DFT results

Calculations on a C atom occupying an O lattice site in ZnO (charge 0, spin 1, about C1 symmetry, nucleus: Zn with 3 O at 1.96 to 1.98 Å and 1 C at 2.05 Å, 2.05 Å from the atom with the most spin) with DD-PBE0 on HSE06 geometries (remark: the isotropic part lacks core polarization) yield an isotropic hyperfine coupling constant of ⁶⁷Zn of 24.3 MHz and an axial hyperfine parameter b(⁶⁷Zn) (where A∥ = a + 2b) of 5.29 MHz.
Calculations on a P atom occupying an O lattice site in monoclinic InGaZnO<sub>4</sub> [P2/m] (Ga and Zn ordered in rows, charge +2, spin 1/2, on the O site with 2 Ga and 2 Zn at a mean 2.03 Å, about C1 symmetry, nucleus: Zn with 3 O at 1.83 to 1.99 Å and 1 P at 2.30 Å, 2.3 Å from the atom with the most spin) with r2SCAN on HSE06 geometries (remark: this charge is never the stable one; the isotropic part lacks core polarization) yield an isotropic hyperfine coupling constant of ⁶⁷Zn of 17.7 MHz and an axial hyperfine parameter b(⁶⁷Zn) (where A∥ = a + 2b) of 12.5 MHz.